Calculations on rhombohedral GeBiSbTe4 (#160) with rev-vdW-DF2 yield an orientationally averaged effective hole mass (harmonic average) of 0.067 m0. Calculations on a sheet of Sc2Ge2S5 (P-3m1) (2 layers) with rev-vdW-DF2 yield an orientationally averaged effective hole mass (harmonic average) of 0.754 m0. Calculations on LiZnPTe4 (I-4) with r2SCAN meta-GGA (remark: doubtful) yield an orientationally averaged effective hole mass (harmonic average) of 0.514 m0. With PBE+U, we obtain for orthorhombic TiSiO4 (#65) an orientationally averaged effective hole mass (harmonic average) of 1.676 m0. With DFT (PBE), we obtain for trigonal Cd2ZnMg3S3Se3 (#157) an orientationally averaged effective hole mass (harmonic average) of 0.361 m0. Calculations on rhombohedral ordered InAl0.5Ga0.5S3 (#146) with PBE+D3 yield an orientationally averaged effective hole mass (harmonic average) of 0.664 m0, an arithmetic mean of the Voigt and Reuss shear moduli of 26.07 GPa, a Young's modulus E in the Hill approximation of 70.58 GPa, a frequency of the highest optical mode at Γ in the computed cell of 360.7 1/cm, a ν_VRH of 0.353 and a longitudinal wave speed cL in a polycrystal of 5.168 km s⁻¹. Calculations on monoclinic Al3ScYN5 (#8) with DFT (PBEsol) yield an orientationally averaged effective hole mass (harmonic average) of 0.503 m0 and an YSc4N5–YAl4N5 mixing energy (C2/m endmembers as reference) of 46.16 meV atom⁻¹. Calculations on trigonal CdZn5Se3Te3 (#157) with DFT (PBEsol) yield an orientationally averaged effective hole mass (harmonic average) of 0.202 m0, an arithmetic mean of the Voigt and Reuss shear moduli of 23.06 GPa, a Young's modulus E in the Hill approximation of 60.63 GPa, a frequency of the highest optical mode at Γ in the computed cell of 210.5 1/cm and a Cd2SeTe–Zn2SeTe mixing energy (P3m1 endmembers as reference) of -9.178 meV atom⁻¹.